## HfO2:Y (Pca2₁, 6.25% cation-site substitution, 1.56% of O sites vacant for charge balance), -2% biaxially strained (111) film, disorder represented by a single Hf30Y2O63 SQS, concerted polarization flip via Pbcm as the oxygens pass between cations from one side of their plane to the other
LDA results
remark: the same calculation in r2SCAN+rVV10 missed its lab check; real films switch at far lower fields
intrinsic coercive field for forward switching, from the steepest slope of the energy path: 17.7 MV/cm
intrinsic coercive field from max. dE/dP along the path, backward switching: 17.1 MV/cm